Simulation summary

Within r2SCAN meta-GGA, tetragonal Fe8B3C in P422 is found to have a density of states within about 0.4 eV of the Fermi level of 0.471 states/eV per atom, a spin polarisation near the Fermi level of -42.10 % and a largest spin moment on one atom of 2.467 μB.
cubic Ti6In2CN in Fm-3m was studied in DFT-LDA, where its density of states within about 0.4 eV of the Fermi level equals 0.855 states/eV per atom.
Within r2SCAN meta-GGA, VCr2Co6Al3 in Immm is found to have a density of states within about 0.4 eV of the Fermi level of 0.540 states/eV per atom, a spin polarisation near the Fermi level of 81.51 %, a highest zone-centre vibration of the computed cell of 388.2 cm⁻¹, a largest spin moment on one atom of 1.969 μB and an energy of mixing from CrCo2Al and VCo2Al in the Fm-3m structure of -16.58 meV/atom.
tetragonal Zr4PtAg in P4/mmm was studied in MS2, where its density of states within about 0.4 eV of the Fermi level equals 0.625 states/eV per atom.